4H-SiC in P63mc, vacancy of C next to interstitial H, 4H polytype, charge 0, Cs symmetry, atom: the defect's H, with 2 Si as neighbours
functional: r2SCAN meta-GGA
Si-H-Si angle: 162 °